Calculated properties

ordered Mg0.75Hg0.25Se [#215], Li incorporated on the Mg sublattice by r²SCAN+rVV10, against HSE06's band edges -> defect's deepest level, from the nearer band edge 0.61 eV, defect's donor level, below the conduction-band bottom 1.86 eV, dopant acceptor level above the valence-band top 0.61 eV
TeSe [#1], Sb incorporated on the Te sublattice by r²SCAN+rVV10, against HSE06's band edges -> defect's deepest level, from the nearer band edge 0.37 eV, defect's donor level, below the conduction-band bottom 0.79 eV, defect's acceptor level, above the valence-band top 0.37 eV, defect's classical barrier to capture 2.45 eV, peak energy of the acceptor's emission 0.61 eV
MgZn2In3Al4SnSbN12 [#1], vacancy on the N sublattice by r²SCAN, against HSE06's band edges -> defect's deepest level, from the nearer band edge 0.15 eV
chalcopyrite magnesium silicon arsenide [#122], Li incorporated on the Mg sublattice by r²SCAN, against HSE06's band edges -> defect's deepest level, from the nearer band edge 0.04 eV, defect's acceptor level, above the valence-band top 0.04 eV